DFT results

F on O's site in amorphous In-Ga-Zn oxide (In:Ga:Zn = 2:1:3), at an O site originally bonded to Ga at 1.78 Å, Zn at 1.88 Å, Zn at 1.97 Å by HSE06 (relaxed in HSE06) (remark: a learned potential made the glass; not checked against measurements; one site in one model) → (+1/-1) defect level below the bottom of the conduction band -0.65 eV
N on O's site in amorphous Ga-Zn oxide (Ga:Zn = 1:2), at an O site originally bonded to Zn at 1.95 Å, Zn at 1.97 Å, Zn at 2.00 Å, Zn at 2.02 Å by HISS (remark: a learned potential made the glass; not checked against measurements, and a related check on crystals missed; one site in one model) → (+1/-1) defect level below the bottom of the conduction band 1.37 eV, (+1/-1) defect level above the top of the valence band 2.32 eV